Simulation summary

According to DD-PBE0 on HSE06 geometries, Co on Zr's site in monoclinic ZrO2 (P21/c) (charge +2, spin 5/2, about C1 symmetry, nucleus: Co with 6 O at 1.73 to 2.18 Å, part of the defect and with the most spin) (remark: not checked against measurements; a lower, rearranged state exists; the ground state is unsure) has a quadrupolar coupling constant CQ of ⁵⁹Co of 145 MHz.